- LaYMo2N6 (space group Pm), -1.2% uniaxial strain along [001]: r2SCAN longest Y–X distance (X = first-shell neighbor) 2.443 Å, average transverse strain 0.340 %
- YAlO3 (space group Imma, #74), -2% uniaxial strain along [100]: r2SCAN longest Y–X distance (X = first-shell neighbor) 2.337 Å, average transverse strain 0.426 %